Calculated properties

formula  symmetry  method  remark  magnetic moment per atom [Bohr magnetons per atom]
GdRhP  No. 109  r²SCAN  the magnetic order is undecided  0.00